Formula & Symmetry & System & Method & Remark & Result \\
\hline
W$_{3}$Nb$_{2}$Zr & P4/mmm, #123 & using the MoNb$_{2}$W$_{3}$ cell parameters & PBEsol & - & mean density of states in a window of roughly ±0.2 eV centred on E$_{F}$ 0.895 states/eV per atom \\
Mo3IrAgAl3 & P3m1, No. 156 & - & TM & doubtful: the average over energy may be far from the value at the Fermi level itself, and can even change the other way & mean density of states in a window of roughly ±0.2 eV centred on E$_{F}$ 0.554 states/eV per atom \\
Ir$_{7}$Nb & Fm$\bar{3}$m, #225 & using the ZrIr$_{7}$ cell parameters & LDA & - & mean density of states in a window of roughly ±0.2 eV centred on E$_{F}$ 0.834 states/eV per atom \\
GeTe$_{3}$ & P4/mmm, #123 & - & MS-PBEl & doubtful: the k-mesh, or the interpolation on it, may be too coarse & mean density of states in a window of roughly ±0.2 eV centred on E$_{F}$ 0.375 states/eV per atom; mean Fermi speed 11.89 10⁵ m/s \\
MnNiSi4 & P4/mmm & - & TASK & - & mean density of states in a window of roughly ±0.2 eV centred on E$_{F}$ 0.429 states/eV per atom \\
Al$_{2}$CuIrRu$_{2}$ & F222, #22 & - & LDA & - & mean density of states in a window of roughly ±0.2 eV centred on E$_{F}$ 0.844 states/eV per atom \\
Cu$_{3}$Ag$_{2}$Ta & P4mm, #99 & - & TM & - & mean density of states in a window of roughly ±0.2 eV centred on E$_{F}$ 0.520 states/eV per atom \\
In$_{2}$SnSe$_{4}$ & R$\bar{3}$m, #166 & - & LDA & - & mean density of states in a window of roughly ±0.2 eV centred on E$_{F}$ 0.129 states/eV per atom; G$_{VRH}$ 17.32 GPa; Young's modulus (Voigt–Reuss–Hill average) 45.56 GPa; elastic stiffness coefficient c$_{11}$ 90.84 GPa; elastic stiffness coefficient c$_{12}$ 40.16 GPa; elastic stiffness coefficient c$_{13}$ 25.25 GPa \\
KAu2P2 & I4/mmm & - & PBEsol & - & mean density of states in a window of roughly ±0.2 eV centred on E$_{F}$ 0.240 states/eV per atom; G$_{VRH}$ 25.65 GPa; Young's modulus (Voigt–Reuss–Hill average) 69.81 GPa; elastic stiffness coefficient c$_{11}$ 109.5 GPa; elastic stiffness coefficient c$_{12}$ 69.79 GPa; elastic stiffness coefficient c$_{13}$ 66.11 GPa \\
GaHfSe & P4/nmm, #129 & - & vdW-DF3-opt2 & - & mean density of states in a window of roughly ±0.2 eV centred on E$_{F}$ 0.454 states/eV per atom \\
Si$_{3}$Ge$_{2}$Sn & P3m1, #156 & -2.4% strain along the [0001] axis, no transverse cell relaxation & LDA & - & mean density of states in a window of roughly ±0.2 eV centred on E$_{F}$ 0.060 states/eV per atom \\
GaTlPAs & R3m, #160 & - & LAK & - & mean density of states in a window of roughly ±0.2 eV centred on E$_{F}$ 0.022 states/eV per atom \\
AlAg$_{3}$ & Cmmm, #65 & - & PBEsol & - & mean density of states in a window of roughly ±0.2 eV centred on E$_{F}$ 0.276 states/eV per atom; mean Fermi speed 9.763 10⁵ m/s; unscreened plasma energy averaged over polarisation directions 7.773 eV; orientation-averaged ρλ product 9.785 10⁻¹⁶ Ω m² \\
CuNbBaAs$_{2}$ & I$\bar{4}$m2, #119 & - & rSCAN & - & mean density of states in a window of roughly ±0.2 eV centred on E$_{F}$ 0.665 states/eV per atom \\
W$_{2}$TiCN$_{2}$ & P3m1, #156 & - & r²SCAN+SOC & doubtful: the cells may be in different spin or electronic states, so their differences needn't come from the stated change & mean density of states in a window of roughly ±0.2 eV centred on E$_{F}$ 0.374 states/eV per atom \\
IrFe$_{5}$ & Cmmm, #65 & - & rev-vdW-DF2 & - & mean density of states in a window of roughly ±0.2 eV centred on E$_{F}$ 0.866 states/eV per atom; spin polarisation in the vicinity of the Fermi level 22.07 %; maximum atom-resolved spin moment 2.579 μB \\
OsPdAs & F-43m & - & PBEsol+SOC & - & mean density of states in a window of roughly ±0.2 eV centred on E$_{F}$ 0.444 states/eV per atom; mean Fermi speed 6.600 10⁵ m/s \\
Ru$_{3}$Sc$_{2}$Ta & P4/mmm, #123 & - & LDA & - & mean density of states in a window of roughly ±0.2 eV centred on E$_{F}$ 0.295 states/eV per atom \\
GaCdPt$_{2}$ & P4/mmm, #123 & - & LAK & - & mean density of states in a window of roughly ±0.2 eV centred on E$_{F}$ 0.386 states/eV per atom; mean Fermi speed 6.689 10⁵ m/s \\
IrTaCa & P4/nmm, #129 & using the CaHfIr cell parameters & SOGGA11 & - & mean density of states in a window of roughly ±0.2 eV centred on E$_{F}$ 0.658 states/eV per atom \\
Cu$_{4}$CaAs$_{2}$ & R$\bar{3}$m, #166 & - & PBEsol & - & mean density of states in a window of roughly ±0.2 eV centred on E$_{F}$ 0.221 states/eV per atom \\
Cr$_{5}$Ti & C2/m, #12 & biaxial ε$_{∥}$ = -0.8%, (010) plane & PBEsol & - & mean density of states in a window of roughly ±0.2 eV centred on E$_{F}$ 0.639 states/eV per atom; elastic strain energy 1.629 meV/atom; average of the two in-plane principal stresses (tension taken as positive) -2.874 GPa \\
CuIr3 & Cmmm & -2.4% uniaxial strain along [100] & r²SCAN & - & mean density of states in a window of roughly ±0.2 eV centred on E$_{F}$ 1.377 states/eV per atom; mean Fermi speed 3.597 10⁵ m/s; elastic strain energy 9.203 meV/atom; stress along the uniaxial loading direction (positive for tension) -9.346 GPa \\
MoNbTaP$_{3}$ & R3, #146 & - & r²SCAN & - & mean density of states in a window of roughly ±0.2 eV centred on E$_{F}$ 0.423 states/eV per atom \\